r2SCAN gives Li replacing Pd (Li_{Pd}) (site 2 of 2) in Ni3Ti-type TiPd3 (1-in-36 replacement) a D(E) averaged from about 0.4 eV below to about 0.4 eV above EF of 0.524 states/eV per atom.
r2SCAN predicts that Cu replacing Pd (Cu_{Pd}) in FePd2Ni7 [No. 10] (1-in-6 replacement) has a D(E) averaged from about 0.4 eV below to about 0.4 eV above EF of 0.980 states/eV per atom, a spin polarization near EF of -70.05 %, a net spin magnetization integrated over the cell of 26.07 μB and a largest local spin magnetic moment μ_spin of 3.142 μB.
r2SCAN predicts that Co replacing As (Co_{As}) in Ag3AsO4 [No. 218] (1-in-4 replacement) has a D(E) averaged from about 0.4 eV below to about 0.4 eV above EF of 0.292 states/eV per atom, a spin polarization near EF of -9.68 %, a net spin magnetization integrated over the cell of 5.999 μB and a largest local spin magnetic moment μ_spin of 2.973 μB.
r2SCAN gives FePd4CoPt3 [No. 8] a D(E) averaged from about 0.4 eV below to about 0.4 eV above EF of 0.800 states/eV per atom, a spin polarization near EF of -33.45 % and a largest local spin magnetic moment μ_spin of 3.417 μB.
PBEsol predicts that Mg2Co3Ga [No. 166] has a D(E) averaged from about 0.4 eV below to about 0.4 eV above EF of 0.893 states/eV per atom, a spin polarization near EF of -54.68 % and a largest local spin magnetic moment μ_spin of 1.278 μB.
TM predicts that Nb substituting for Sn in CoSn2 [I4/mcm] (1 in 16) has a D(E) averaged from about 0.4 eV below to about 0.4 eV above EF of 0.570 states/eV per atom.
PBEsol predicts that quadruple perovskite YFe4Cu3O12 [No. 204] has a D(E) averaged from about 0.4 eV below to about 0.4 eV above EF of 0.631 states/eV per atom, a spin polarization near EF of -34.33 % and a largest local spin magnetic moment μ_spin of 1.231 μB.
r²SCAN+SOC predicts that a neutral C interstitial in ZrPtIn5 [P4/mmm] (28-atom cell) has a D(E) averaged from about 0.4 eV below to about 0.4 eV above EF of 0.376 states/eV per atom.
v2-sregTM gives Nb5AlSn2 [C2/c] (remark: doubtful: the cells may differ in a second way, such as a distortion that only some of them made, so their differences needn't come from the stated change) a D(E) averaged from about 0.4 eV below to about 0.4 eV above EF of 0.625 states/eV per atom.
LDA predicts that Al substituting for Ga (5-fold site) in Ca2Ir4ZnGa3 [P-4m2] (16.7% Al) has a D(E) averaged from about 0.4 eV below to about 0.4 eV above EF of 0.375 states/eV per atom.
BEEF-vdW gives the neutral Hf vacancy (V_{Hf}) in Hf2Zr2C3O [No. 166] (periodic cell with 32 atoms) a D(E) averaged from about 0.4 eV below to about 0.4 eV above EF of 0.183 states/eV per atom.
HSE06 gives NiAlCu3 [Cm] a D(E) averaged from about 0.4 eV below to about 0.4 eV above EF of 0.298 states/eV per atom.